First-principles data

At the r2SCAN level, HfO2 (Pca2₁) (monodomain (011) film at a biaxial strain of +1%, Voigt axes set with 1 on the long axis and 3 on the polarization vector counted from the fluorite structure) (remark: not checked against measurements) shows an out-of-plane d33,f of a substrate-clamped film of -1.96 pm/V.
According to DD-r2SCAN, Rh_Si in zinc blende GeSi (ordered compound, not a random alloy, M_tot(q = 0) = 1 μB, M_tot(q = -1) = 0 μB) (remark: the same atoms are lower as another defect; such values missed their lab check) has a vertical photoluminescence energy for electron capture at charge 0 of 0.12 eV, an E_opt (vertical), electron photoionization to the conduction band from charge -1 of 0.48 eV, a vertical luminescence energy for valence-band hole capture, initial defect charge -1 of 0.62 eV and a vertical optical transition energy for hole ionization at q = 0 of 0.98 eV.
According to rev-vdW-DF2, the band of the N-C stretch of CH3 bonded to N (mixed with the skeletal bend at Hf bonded to three N and two O; N-C stretch of CH2 bonded to C and N; one mode per cell) at the reacting site after the step O-H* + Hf(NEtMe)4 → O-Hf(NEtMe)3* + HNEtMe on hydroxylated α-cristobalite SiO2(101) (single silanols, 4.9 OH/nm²) (simulation cell of 1.6 nm²) (remark: not checked against measurements; the product may have lower forms) has an IIR per cell (E ⊥ surface) of 12 km/mol.
At the HSE06 level, the (v_Si + Sb_Si) complex in diamond cubic Si (Fd-3m, #227) (net spin moment: 0 μB for charge +1, 1 μB for charge 0) (remark: the spin is unsure; such values missed their lab check) shows a reorganisation energy λ for q = +1, starting at the q = 0 equilibrium geometry of 0.11 eV, a HR factor, q = +1, starting at the q = 0 geometry of 5.9, a ħΩ (charge +1, +1/0 configuration coordinate) of 19 meV, a reorganisation energy λ for q = 0, starting at the q = +1 equilibrium geometry of 0.13 eV, a HR factor, q = 0, starting at the q = +1 geometry of 6.4 and a ħΩ (charge 0, +1/0 configuration coordinate) of 21 meV.
According to transition-state theory on rev-vdW-DF2//r2SCAN+rVV10, the etch step (*NH)2(*O)SiF + HF(g) + H2O(g) → (*NH)2SiF2 + *OH + H2O(g) (HF breaking the Si-O back bond, with H2O as the proton's relay) on amorphous Si2N2O with 1.7 × 10¹⁴ NH2/cm², 3.4 × 10¹⁴ OH/cm² and 3.4 × 10¹⁴ NH/cm² (initial-state bond distances at the Si site: 1.59 Å to F, 1.64 Å to O, 1.69 and 1.71 Å to N, with the 1.64 Å bond breaking, surface cell of 1.18 nm²) (remark: r2SCAN+rVV10 missed its lab check on barriers; a lower path may exist; its edge-sharing tetrahedra may be unusually reactive; one patch of a glass that a learned potential made; one site of one small amorphous model; the surface is metastable, as it has a lower form) has a log₁₀ of the surface reaction rate constant k (s⁻¹) from the adsorbed state at 25 °C of -19.1, a log₁₀ of the surface reaction rate constant k (s⁻¹) from the adsorbed state at 250 °C of -6.0 and a log₁₀ of the surface reaction rate constant k (s⁻¹) from the adsorbed state at 600 °C of 1.0.
At the HISS level, interstitial H near the interface of amorphous Al2O3 on amorphous SiO2 (1.5 Å into the amorphous SiO2 from interface 2, bonded to 1 O at charge +1, bonded to 1 Al at charge -1) (remark: one site in one model; the H stays a proton, with its electrons on the stack's own atoms; the same calculation in HSE06 missed its lab check) shows a U_eff (q = 0) of -2.77 eV.
According to optB88-vdW//rev-vdW-DF2, an adlayer of dmap on Ni/Si-terminated NiSi(111) (1.54 nm² cell, dmap: 1-dimethylamino-2-propoxide) (remark: not checked against measurements; lies above a mixture of thinner and denser layers in rev-vdW-DF2) has an adsorbate formation energy, averaged over the adlayer at 3.2/nm², with respect to CH4(g), H2O(g), NH3(g) and H2(g) of 2.76 eV.
According to ωB97M-V//ωB97X-D3(BJ), gaseous CHF2CF2O (remark: not checked against measurements) has an adiabatic EA of 4.24 eV.
According to HSE06, orthorhombic IrSi (remark: not checked against measurements; the lattice has imaginary phonons at 295 K in one or more functionals) has a G/A (ballistic) across (001) of 0.298 ×10¹⁵ S/m², a G/A (ballistic) across (100) of 0.163 ×10¹⁵ S/m², a G/A (ballistic) across (010) of 0.674 ×10¹⁵ S/m², a G/A (ballistic) across (110) of 0.587 ×10¹⁵ S/m², a G/A (ballistic) across (101) of 0.222 ×10¹⁵ S/m² and a G/A (ballistic) across (011) of 0.623 ×10¹⁵ S/m².
At the ωB97M-V//ωB97X-D3(BJ) level, gaseous RhOCl⁻ (anion of: chlorooxorhodium) shows a spin multiplicity of the lowest electronic state of 4.
According to optB88-vdW//rev-vdW-DF2, SiClI3* → SiClI2* + I* on Co/Si-terminated CoSi(100) (remark: not checked against measurements; an adsorbate has partly split) has a reaction energy relative to isolated adsorbed species, without coadsorbate interactions of -0.53 eV.
According to HSE06-D3(BJ)//r2SCAN+rVV10, the reaction [C5H7O2]* + Ru(tmm)(CO)3 → [C5H7O2]Ru(tmm)(CO)2* + CO (Ru(tmm)(CO)3 = tricarbonyl(trimethylenemethane)ruthenium) at a full inhibitor layer of acetylacetone (enol) (bound by Hacac + OH* → C5H7O2* + H2O; 3.0 per nm²) on monoclinic ZrO2(-111), hydroxylated (4.5 bridging OH per nm²) (supercell area of 1.33 nm²) (remark: not checked against measurements; from a constrained structure, not a true saddle) has an apparent barrier (transition state vs. separated reactants) of 4.67 eV and an activation energy from the adsorbed state of 5.17 eV.